First-principles data

| Crystal | Space group | Method | Lowest direct band-to-band transition energy minus band gap in DD-r2SCANH [eV] |
|---|---|---|---|
| CsRb2BiF6 | R3 | DD-r2SCANH with spin-orbit coupling | 0.03 |